Compound & Space group & Case & Functional & Remark & Result \\
\hline
GaAl2PAs2 & P3m1 & +2% biaxial strain in the (0001) plane, other dimensions held & PET-OMat-S (machine-learned potential) & - & energy relative to the unstrained cell 9.421 meV/atom; mean in-plane stress, positive in tension 3.179 GPa \\
BaO$_6$BrCl & Cc, #9 & under biaxial strain of +0.8% in the (010) plane & DFT (PBEsol) & - & energy relative to the unstrained cell 0.231 meV/atom; mean in-plane stress, positive in tension 0.353 GPa \\
Mg$_6$SeTe$_5$ & P3m1, #156 & +3.6% shear deformation between [1-100] and [0001] & DFT (PBE) & - & energy relative to the unstrained cell 1.480 meV/atom; shear stress 0.399 GPa \\
Al$_5$As$_2$Sb$_3$ & I-4m2, #119 & +1.5% (001) biaxial strain, out-of-plane dimension fixed & PBE+D3(BJ) & - & energy relative to the unstrained cell 4.931 meV/atom; mean in-plane stress, positive in tension 1.918 GPa \\
GaIn$_3$PAs$_3$ & R3m, #160 & +3% uniaxial deformation along [11-20] & PET-OMAD-S+D3(BJ) (machine-learned potential) & - & energy relative to the unstrained cell 4.643 meV/atom; uniaxial stress, positive in tension 1.975 GPa \\
Nb$_4$AsP$_3$ & Pmm2, #25 & under biaxial strain of -2% in the (001) plane & PET-OMat-S (machine-learned potential) & - & energy relative to the unstrained cell 13.49 meV/atom; mean in-plane stress, positive in tension -6.766 GPa \\
Sn$_2$Pb$_3$S$_2$Se$_3$ & R3m, #160 & under biaxial strain of +3% in the (001) plane & MACE-MPA-0 (machine-learned potential) & - & energy relative to the unstrained cell 4.812 meV/atom; mean in-plane stress, positive in tension 1.012 GPa \\
GaCu$_2$ScO$_4$ & P-3m1, #164 & under biaxial strain of -3% in the (0001) plane & DFT (PBEsol) & - & energy relative to the unstrained cell 17.89 meV/atom; mean in-plane stress, positive in tension -8.197 GPa \\
BN & - & sheet, +1.5% biaxial strain in its plane & MACE-MPA-0 (machine-learned potential) & - & energy relative to the unstrained cell 9.781 meV/atom; mean in-plane stress, positive in tension 3.726 N/m \\
ZnS & P6$_3$mc, #186 & under biaxial strain of +0.8% in the (0001) plane & Stillinger-Weber (force field) & - & energy relative to the unstrained cell 0.737 meV/atom; mean in-plane stress, positive in tension 0.742 GPa \\
SnInCo$_3$S$_2$ & R-3m, #166 & +3% (11-20) biaxial strain, out-of-plane dimension fixed & DFT (PBE) & - & energy relative to the unstrained cell 17.96 meV/atom; mean in-plane stress, positive in tension 5.792 GPa \\
Pb$_3$CuZr$_5$ & P6$_3$/mcm, #193 & under biaxial strain of +1% in the (0001) plane & EAM (force field) & doubtful: it relaxed to a cell whose proportions differ from the given one's by over 8% & energy relative to the unstrained cell 1.128 meV/atom; mean in-plane stress, positive in tension 0.670 GPa \\